Calculated properties

Within LAK + Boltzmann transport with a constant mean free path, TiP₂ (No. 62) (r2SCAN-optimized geometry with lattice parameters b < a < c) (remark: the same calculation in r2SCAN missed its lab check; so anisotropic that a polycrystal's value can lie far from the mean) is found to have an apparent carrier density 1/(e·abs(⟨RH⟩)) at 295 K of 0.503 ×10²² cm⁻³ and a Hall mobility at 295 K normalized to a 1 nm mean free path of 2.98 cm2/V·s.